1. Ca2La3Sn3 (P63/mcm): DFT (r2SCAN) lattice constant a 9.460 Å, c-axis lattice parameter 6.933 Å
2. SrCa11 (P4/mmm), Y substituting for Ca (site 3 of 5), 1 in 22: mBEEF (remark: doubtful: it includes the strain energy of another functional's geometry) substitutional energy 0.43 eV